crystal; theory; interface energy [J/m²]
Ti5Si3 on CdZnTe2(110); r²SCAN; 1.01
TiC on GaN(0001); r²SCAN; -1.43